Formula	Space group	System	Method	Remark	Result
tetragonal antiperovskite ClHLi2O	-	-	DFT (LDA)	-	bulk modulus 41 GPa
Ga2LaPd2	P4/nmm	(100)-oriented surface, 4.4 Å film	DFT-PBEsol	doubtful	density of states within about 0.2 eV of the Fermi level 0.714 states/eV per atom
AgF8GaNi2	Cmmm	-	WC	doubtful: it includes the strain energy of another functional's geometry	energy of formation -1.83 eV/atom
Ag2Pd5	C2/c	-	PET-OMat-S (machine-learned potential)	-	volume 16.0 Å³/atom
chalcopyrite-type CuN2P	-	Ge on the N site (Ge_N), 5% Ge	DFT-r2SCAN	-	lattice constant a 4.545 Å; lattice constant c 7.767 Å; mean distance from the doped site to its 2 nearest neighbours 2.174 Å; change in volume per atom 4.778 %
Pt4Ag	C2/m	-	DFT-r2SCAN	-	elastic Debye temperature 235.6 K
ordered Ga0.75Al0.25P0.5Sb0.5	Amm2	neutral vacant Ga site (Va_Ga) (site 1 of 2), 32-atom cell, from the pure elements	DFT-r2SCAN	-	defect formation energy 2.60 eV
Ca2O7Ru2	I41/amd	P on the O site (P_O) (next to 2 Ru), 1 in 28	DFT (LDA)	-	density of states within about 0.4 eV of the Fermi level 0.580 states/eV per atom
B4MoU	Cmmm	-	DFT-PBEsol	doubtful	net moment 0.05 μB/atom
Au6PdTi	C2/m	Zn on the Pd site (Zn_Pd), 1 in 4	DFT-HSE06	-	density of states within about 0.4 eV of the Fermi level 0.392 states/eV per atom
In2LaPdRh	P4/nmm	(100)-oriented surface, 9.1 Å film	DFT-HSE06	-	density of states within about 0.2 eV of the Fermi level 0.482 states/eV per atom
AlIrTa	P-62m	neutral Ir-on-Al antisite defect (Ir_Al), 27-atom cell, from the pure elements	rev-vdW-DF2	doubtful: it includes the strain energy of another functional's geometry	defect formation energy -0.24 eV
Ti6Cr2C3N5	P1	-	DFT-HSE06	-	density of states within about 0.4 eV of the Fermi level 0.183 states/eV per atom; spin polarisation near the Fermi level -37.68 %; largest spin moment on one atom 2.403 μB
SnTe3	P4/nmm	(100)-oriented surface, 11.0 Å film	MACE-MPA-0 (machine-learned potential)	-	surface energy 0.21 J/m2
Sc3HfC2Sb2	P3m1	-	DFT-r2SCAN	-	lattice constant a 3.419 Å; lattice constant c 14.07 Å; density 6.772 g/cm³; mean distance to the nearest neighbour 2.483 Å; shortest distance between two atoms 2.283 Å
RbInBiH	R3m	neutral Bi vacancy, 32-atom cell	DFT-HSE06	doubtful	net spin moment of the cell 0.500 μB; largest spin moment on one atom 0.036 μB
NbRu6Ta2Ti3	Fmm2	Hf on the Ti site (Hf_Ti) (site 3 of 3), 1 in 6	DFT-HSE06	-	density of states within about 0.4 eV of the Fermi level 0.702 states/eV per atom
AlCu2FeO4	P-3m1	(10-10)-oriented surface, 12.2 Å film	r²SCAN+rVV10	-	calculated band gap 0.18 eV
AlCa2Rh4Si3	C222	In on the Si site (In_Si) (4-fold site), 1 in 9	optB88-vdW	doubtful: it includes the strain energy of another functional's geometry	substitution energy 0.69 eV
GaIrZn	P-62m	(10-10)-oriented surface, 14.4 Å film	DFT-r2SCAN	-	mean distance to the nearest neighbour 2.557 Å; distance between the film's outermost nuclei 12.31 Å; shortest distance between two atoms 2.476 Å
GaNi4Pt4	I4/mmm	(100)-oriented surface, 7.8 Å film	DFT-r2SCAN	doubtful	work function 4.69 eV
TiCo5Al4	P4/mmm	(101) surface, 8.4 Å film	DFT-r2SCAN	doubtful	surface energy 2.68 J/m2
In4GaAs3Sb2	R3m	(11-20) surface, 4.4 Å film	DFT-HSE06	-	calculated band gap 1.97 eV
Y2Pd2In	P4/mbm	(100) surface, 15.3 Å film	MS-B86bl	-	work function 3.07 eV